{"compound": "MoIr₃Al₂ (101) surface", "space_group": "P4/mmm", "system": "d_slab = 13.8 Å", "method": "MS-B86bl", "electronic DOS in a window of about ±0.2 eV centered on the Fermi energy [states/eV per atom]": 0.375}
{"compound": "Ba₃Pd₂Ge₄", "space_group": "C2/m", "method": "GGA-PBEsol", "remark": "without LO-TO splitting", "highest-frequency Γ mode without LO–TO splitting [cm⁻¹]": 231}
{"compound": "TiPd₂", "space_group": "I4mm", "method": "r²SCAN", "length of lattice vector a [angstrom]": 9.744, "cell parameter along the c axis [angstrom]": 8.661}
{"compound": "Ta5Mo4Pt", "space_group": "P4/mmm", "method": "EAM (force field)", "C44 [GPa]": 94.61, "VRH Poisson's ratio": 0.335, "longitudinal wave velocity of the polycrystalline aggregate [km/s]": 4.624, "aggregate shear-wave velocity VS [km/s]": 2.306, "Debye temperature from elastic constants [K]": 300.3}
{"compound": "Ga₂AlInTe₂S₂", "space_group": "Cm", "method": "PET-OMat-S+D3(BJ) (machine-learned potential)", "average volume per atom [A^3/atom]": 26.6}
{"compound": "Sn₆SiO₈", "space_group": "I-4m2", "system": "Bi substituting for Sn, 1 out of 12", "method": "r²SCAN", "M_tot per cell [μ_B]": 1, "maximum atom-resolved spin moment [μ_B]": 0.127}
{"compound": "V4NiGa", "space_group": "Cmmm", "system": "(100) surface, 7.8 Å film", "method": "MVS", "electronic DOS in a window of about ±0.2 eV centered on the Fermi energy [states/eV per atom]": 0.962}
{"compound": "NaLiPb₂S₃", "space_group": "Cm", "method": "WC", "formation enthalpy [eV per atom]": -0.79}